DFT results

rhombohedral ordered In0.75Ga0.25N (space group R3m), (11-20) surface, 5.2 Å film; r2SCAN; ionization potential: 5.25 eV
HfZr2TiS8 (space group Amm2), sheet, 2 layers; PBE+D3(BJ) (remark: doubtful); ionization potential: 6.41 eV
triclinic HfNF (space group P-1), (001) surface, 15.9 Å film; HSE06@PBE; ionization potential: 6.12 eV
orthorhombic ZnSiN2 (space group Pna21), (100) surface, 10.5 Å film; PBEsol; ionization potential: 5.61 eV
monoclinic ordered Cd0.4Hg0.6Se0.4Te0.6 (space group Cm), (010) surface, 9.2 Å film; r2SCAN+rVV10; ionization potential: 5.46 eV
orthorhombic CsCuO (space group Cmcm), (100) surface, 5.9 Å film; PBEsol; ionization potential: 1.98 eV
MgZnO2 (space group Cm), (010) surface, 6.6 Å film; LDA; ionization potential: 6.07 eV
ordered W0.5Mo0.5SeTe, 2D sheet; PBEsol (remark: doubtful); ionization potential: 5.48 eV
c-BN, (110) surface, 5.1 Å film; LDA; ionization potential: 6.77 eV
wurtzite MgTe, (10-10) surface, 4.0 Å film; HSE06@PBE; ionization potential: 6.30 eV
monoclinic ordered In0.5Al0.5P0.25As0.75 (space group Cm), (010) surface, 10.3 Å film; PBE0@PBE; ionization potential: 5.91 eV
Al2PAs (space group R3m), (11-20) surface, 7.9 Å film; SCAN; ionization potential: 5.83 eV
rhombohedral TaSiC2 (space group R3m), (11-20) surface, 6.4 Å film; PBE; ionization potential: 4.24 eV
orthorhombic Ga3AsSb2 (space group Imm2), (100) surface, 8.6 Å film; HSE03; ionization potential: 4.96 eV
monoclinic Ga2Ge2O7 (space group C2/c), (001) surface, 13.9 Å film; HSE06@PBE; ionization potential: 8.74 eV
Bi3SbSe6, 2D sheet; PBE (remark: doubtful); ionization potential: 5.72 eV
CuPt-ordered InAlP2 (space group R3m), (11-20) surface, 6.0 Å film; HSE03; ionization potential: 5.79 eV
monoclinic ordered Mg0.5Zn0.5I2 (space group P2/m), 2D sheet, 1 layer; LDA; ionization potential: 6.45 eV
Sb4AsTe4Br, 2D sheet; PBE (remark: doubtful); ionization potential: 5.03 eV
trigonal GaAl2P3 (space group P3m1), (11-20) surface, 3.9 Å film; PBEsol; ionization potential: 5.88 eV
orthorhombic ordered Sn0.5Si0.5O2 (space group Cmmm), (010) surface, 9.8 Å film; LDA; ionization potential: 7.49 eV
monoclinic ordered Hf0.5Ti0.5O2 (space group P21/m), (010) surface, 7.3 Å film; PBE; ionization potential: 7.36 eV
zinc-blende InSb (space group F-43m), (110) surface, 18.8 Å film; PW91; ionization potential: 4.38 eV [measured: ionisation energy 4.77 eV (single crystal, (110) face, 300 K, p-type, 5e14 cm-3, photoelectric emission)]
YScN2 (space group P4/mmm), (110) surface, 11.7 Å film; r2SCAN; ionization potential: 3.30 eV
rhombohedral InGaNSb (space group R3m), (11-20) surface, 7.8 Å film; PBE; ionization potential: 4.28 eV
α-quartz SiO2 (space group P3221), (0001) surface, 9.1 Å film; LDA; ionization potential: 8.66 eV [measured: SiO2 (amorphous): ionisation energy 9.4 eV]
rhombohedral GeBiSbSe4 (space group R3m), 2D sheet, 1 layer; PW91 (remark: doubtful); ionization potential: 5.10 eV
orthorhombic Ga3NAs2 (space group Imm2), (100) surface, 3.7 Å film; PW91; ionization potential: 5.37 eV
rhombohedral Y2O3 (space group R-3c), (0001) surface, 14.9 Å film; PBEsol; ionization potential: 3.48 eV
trigonal ordered Ga0.5Al0.5P (space group P3m1), (11-20) surface, 7.8 Å film; PBE; ionization potential: 5.70 eV
orthorhombic TiO2 (space group Pnma), (010) surface, 7.5 Å film; PBEsol; ionization potential: 7.74 eV [measured: TiO2 (anatase, I41/amd): ionisation energy 7.3 eV (valence band maximum relative to vacuum)]
trigonal ordered In0.5Ga0.5N (space group P3m1), (11-20) surface, 5.0 Å film; PBEsol; ionization potential: 5.34 eV